Simulation summary

* C$_{3}$H$_{10}$Cl$_{2}$N$_{2}$O$_{4}$ (#2): r2SCAN+rVV10 shifted to the HSE06 gap refractive index at 589 nm (at 50° from a) 1.57, refractive index at 589 nm (at 27° from b) 1.59, refractive index at 589 nm (at 34° from c) 1.63
* Ba$_{2}$Bi$_{2}$Mn$_{2}$O (#194): r2SCAN+rVV10 shifted to the HSE06 gap refractive index at 589 nm (across c) 4.44, refractive index at 589 nm (along c) 3.33